DFT results

At the ωB97X-D3(BJ) level, the gas-phase addition Ta((CH3)3CN)(N(CH3)2)3 + HI → Ta((CH3)3CNH)(N(CH3)2)3I shows an entropy change of the reaction at 298 K and 1 bar of -154.2 J/(mol K) and a ΔZPVE from reactants to products of 22.0 kJ/mol. According to HISS, a near-interface Si dangling bond with three C back-bonds at SiO2 on both polar faces of 4H-SiC, in model 3 (0.7 Å into the 4H-SiC from interface 1, the Si face, (0001), of 4H-SiC against SiO2, Fermi level at the VBM of 4H-SiC, against H2 molecules) (remark: one site in one model; not checked against measurements) has an E_f from the H-passivated site, q = +1 of -0.14 eV, an E_f from the H-passivated site, q = 0 of 1.68 eV and an E_f from the H-passivated site, q = -1 of 4.99 eV. At the HSE06-D3(BJ)//r²SCAN+rVV10 level, the etch step (*Ge)(*Si)SiCl2 + HCl(g) → (*Si)SiCl3 + *GeH (HCl breaking the Si-Ge back bond; once the site has reacted with 1 Cl2; Ge in place of one of the site's Si neighbours) on Si(100)-(2×1):Cl with one Cl on each dimer atom (surface unit cell of 1.18 nm²) (remark: not checked against measurements; includes the strain of a crowded layer) shows a reactant adsorption energy before reaction (negative means binding) of -0.14 eV and a reaction energy with the separated reactants as the zero of energy of -0.86 eV. At the transition-state theory with Eckart tunneling on PBE0-D3(BJ)//ωB97X-D3(BJ) level, Mo(CO)5 + SiH4 → MoH(SiH3)(CO)5 (gas phase, oxidative addition) (remark: the same calculation in ωB97M-V missed its lab check on rates; a far lower saddle may exist; may be far slower at low pressure) shows a log10 k_HPL at 100 °C (k in cm³/molecule/s) of -16.7, a log10 k_HPL at 200 °C (k in cm³/molecule/s) of -15.8, a log10 k_HPL at 300 °C (k in cm³/molecule/s) of -15.2 and a log10 k_HPL at 400 °C (k in cm³/molecule/s) of -14.7. According to PBEsol ΔSCF on r²SCAN geometries, a Mo atom (bonded to 10 Mo at 2.56 to 3.20 Å and 1 Al at 2.57 Å; in the electrode's outer plane) in a stack of Mo(110)/a-Al2O3/Mo(110) (remark: atoms' shifts narrowly missed their lab check; one small model of the interface; the stack has a lower, rebuilt form) has a Mo 3d5/2 XPS peak position in binding energy (E_F = 0, calibrated to one measured peak) of 227.63 eV, a ΔBE (Mo 3d, vs. electrode-interior mean) of -0.51 eV, an initial-state ΔBE(Mo 3d) vs. mean line in the electrode interior of -0.51 eV and a final-state term of ΔE_B(Mo 3d) relative to the mean E_B in the electrode interior of 0.00 eV. According to r²SCAN+rVV10, a shorted capacitor of polar (Pca21) ZrO2 (001) between WSi2(110) electrodes (8 cation planes thick, tetragonal WSi2 strained to fit the film, abrupt single-domain model, polarization counted from cubic fluorite) (remark: not checked against measurements) has a lower principal misfit strain in the electrode fitted to the film (+ tensile, − compressive) of -7.2 % and a max. principal electrode strain for lattice matching to the film (tensile > 0) of -2.4 %. According to PBEsol on r²SCAN geometries, interstitial Cu in amorphous SiBCN containing 8% H (q = -1, midgap Fermi level, mean over the most stable site in each supercell) (remark: not checked against measurements; the glass is a bond-switching model; the guest binds to a flaw of the glass in some cells; the glass settled further in some cells) has a formation energy in the Cu-rich limit (bulk Cu reference) of 0.31 eV and a solution energy relative to an isolated Cu atom of -3.77 eV. At the r²SCAN-D4//PBE0-D3(BJ) level, the gas-phase reaction CH3NHCHCH2 → CH2CHNH + CH3 shows a heat of reaction, ΔH, at 298 K of 266.1 kJ/mol. According to transition-state theory on r²SCAN+rVV10, the reaction Hf-N-H* + Si2Cl6 → Hf-N-Si(SiCl3)Cl2* + HCl (next cycle's ligand exchange; following N-H* + HfCl4 → N-HfCl3* + HCl and then N-HfCl3* + NH3 → N-HfCl2(NH2)* + HCl and then N-HfCl2(NH2)* + NH3 → N-HfCl(NH2)2* + HCl and then N-HfCl(NH2)2* + NH3 → N-Hf(NH2)3* + HCl; the grafted Hf is bonded to one N and two NH2 of the surface; SiCl3 = trichlorosilyl) on β-Si3N4(0001) with 6.0 NH2 and 6.0 NH per nm² (1.50 nm² cell) (remark: this method missed its lab check on barriers; a higher saddle may lie on the way; a lower path may exist; the products lie above the transition state) has a base-10 logarithm of the rate constant (s⁻¹) at 100 °C, with the adsorbed state as the initial state of 5.9, a base-10 logarithm of the rate constant (s⁻¹) at 200 °C, with the adsorbed state as the initial state of 7.3, a base-10 logarithm of the rate constant (s⁻¹) at 300 °C, with the adsorbed state as the initial state of 8.2 and a base-10 logarithm of the rate constant (s⁻¹) at 400 °C, with the adsorbed state as the initial state of 8.9. At the rev-vdW-DF2 level, CH2N* → CH2* + N* on Al/Co-terminated CoAl(110) (remark: this method missed its lab check) shows a transition-state energy relative to the adsorbed reactant of 1.85 eV. At the rev-vdW-DF2//r²SCAN+rVV10 level, adsorbed SiH2Cl2 on 4H-SiC(0001):H with every surface Si site bearing one H (molecular adsorption, coverage 1.02 nm⁻²) (remark: not checked against measurements) shows an adsorption energy (negative if bound) of -0.24 eV. At the RPA@r²SCAN on r²SCAN+rVV10 geometries level, ZrO2 (Pca2₁) (film constrained in plane to the (001) net of the polar phase, biaxially strained by +3%, in its own energetically favored orientation) (remark: not checked against measurements) shows a total energy difference with respect to the Pca2_1 ferroelectric film of -25.2 meV per formula unit. At the r²SCAN+rVV10 level, adsorbed TaF5 on amorphous Al2O3 at an OH coverage of 7.2 groups per nm² (molecular adsorption, coverage 0.90 nm⁻²) (remark: one small patch, and a learned potential made the glass; the surface is metastable, as it has a lower form; a bond of the surface opens) shows a length of the shortest adsorbate-to-surface Ta-O bond of 2.21 Å, a length of the shortest adsorbate-to-surface F-Al bond of 1.79 Å, a closest H···F hydrogen-bonding contact, surface O-H as donor of 1.96 Å and a largest-magnitude change in Ta-F bond length on adsorption (signed) of 0.277 Å. At the CCSD(T)//ωB97X-D3(BJ) level, the reaction HfOBr(g) → HfO(g) + Br(g) (remark: not checked against measurements) shows a bond dissociation energy (BDE) at 0 K of 3.45 eV. According to scalar-relativistic r²SCAN, a free pair of neutral sulfur and strontium atoms (spin-polarized (unrestricted), lowest state found) has a ⟨S²⟩ value at R = 1.8 Å of 0.00, a ⟨S²⟩ value at R = 2 Å of 0.00 and a ⟨S²⟩ value at R = 2.2 Å of 0.00. At the r²SCAN-D4//ωB97X-D3(BJ) level, gaseous SbH3 (name: antimony trihydride) (remark: not checked against measurements) shows a VIE of 9.83 eV and an adiabatic ionization energy (AIE) of 9.29 eV. According to r2SCAN, Al on Si's site next to Ga on Si's site in α-quartz SiO2 in P3221 (charge -1, C1 symmetry, atom: the defect's Al, with 4 O as neighbours) has an Einstein frequency along the stiffest axis (all other atoms fixed) of 618 1/cm, an Einstein wavenumber along the intermediate principal axis (all other atoms fixed) of 568 1/cm and an Einstein-oscillator wavenumber ν̃_E for one atom vibrating along its axis of smallest force constant in an otherwise rigid lattice of 429 1/cm. At the LC-ωPBE-D3(BJ)/SMD//B3LYP-D4 level, Si–O bond breaking mediated by two HF in the SiO2 model compound Si(OSiH3)(OH)2-OSiH3 in water (3 additional explicit water molecules, 1 M preassociated etchant, associative pathway) (remark: this method missed its lab check) shows a G_rel of the reactant complex (RC) at 25 °C, with the infinitely separated reactants set to zero of 30.9 kJ/mol, a ΔG‡(TS1) vs. separated reactants (Si–F formation + H transfer, 25 °C) of 66.6 kJ/mol, a free energy of intermediate 1 (adduct) at 25 °C with respect to the separated reactants of 46.6 kJ/mol, a free energy of intermediate 2 (an adduct) with respect to the isolated reactants at 25 °C of 45.5 kJ/mol, a G(TS3, Si-O breaking) − ΣG(isolated reactants) at 25 °C of 50.3 kJ/mol and a ΔG of the product complex vs. separated reactants (25 °C) of 22.8 kJ/mol. At the ωB97M-V//ωB97X-D3(BJ) level, gaseous TiCl3I (name: trichloroiodotitanium) shows a weight of I-centered 5p orbitals in the vertical-ionization hole orbital of 85 %, a weight of Cl-centered 3p orbitals in the vertical-ionization hole orbital of 10 %, a weight of Ti-centered 3d orbitals in the vertical-ionization hole orbital of 5 % and a r.m.s. radius of the orbital that loses an electron on vertical ionisation of 1.8 Å. At the ωB97M-V//PBE0-D3(BJ) level, gaseous MoF(OH)4 shows a ground-state spin multiplicity, M = 2S + 1 of 2. According to transition-state theory on r²SCAN+rVV10, the reaction Cl* + H* → HCl(g) (recombinative desorption) at two neighbouring top atoms (Si-Cl and Ge-H) on otherwise H-passivated Si(111) surface (surface cell area 1.15 nm²) (remark: this method missed its lab check on barriers; a state with two lone dangling bonds may have a lower, spin-polarized form; the products lie above the transition state; the saddle may be that of another motion) has a log k (base 10, s⁻¹), 400 °C of -5.9, a log k (base 10, s⁻¹), 600 °C of -1.3, a log k (base 10, s⁻¹), 800 °C of 1.7 and a log k (base 10, s⁻¹), 1000 °C of 3.7. At the optB88-vdW//r²SCAN+rVV10 level, the reaction MoO2Cl2 → MoO2Cl* + Cl* at a full inhibitor layer of butanethiol (bound by BuSH + OH* → C4H9S* + H2O; 3.3 per nm²) on amorphous HfO2 with 6.7 OH per nm² (1.19 nm² cell) (remark: not checked against measurements; one patch of a glass that a learned potential made) shows an adsorbed-product state energy with respect to the isolated reactants of -0.69 eV. At the transition-state theory on RPBE//r²SCAN+rVV10 level, the etch step HCl(g) → Cl (on 1 Ga) + H (on 1 As) (HCl splitting its H-Cl bond, starting over Ga and As) on GaAs(110) (clean surface) (1.35 nm² supercell) (remark: not checked against measurements; a barrierless path may exist; a lower path may exist) shows a log10(r/s⁻¹) for barrier crossing per vacant site from the gas at 1 Torr and 25 °C of -6.2, a log10(r/s⁻¹) for barrier crossing per vacant site from the gas at 1 Torr and 250 °C of -2.4 and a log10(r/s⁻¹) for barrier crossing per vacant site from the gas at 1 Torr and 600 °C of -0.2. According to r²SCAN+rVV10, wurtzite AlN doped with Sc (50% of all cation sites), with the dopants restricted to alternating c-planes (relaxed lattice, Al24Sc24N48 simulation cell, single ferroelectric domain) (remark: functionals disagree widely) has a piezoelectric stress constant e33 of 1.94 C/m².